a-InGaZnO4 obtained at a quenching rate of 3 K ps⁻¹, In atom (neighbours O at 2.06, 2.07, 2.09, 2.19 and 2.23 Å; nearest metal Zn at 3.00 Å), defect-free, quenched sample 2
functional: r²SCAN
remark: not checked against measurements; a learned potential made the glass
initial-state In 1s binding-energy shift (relative to its element's mean in the defect-free film): -0.09 eV